crystal & symmetry & functional & computed E_g^dir [eV] \\
\hline
cubic K2MoO4 & No. 227 & HSE06@PBE & 6.483 \\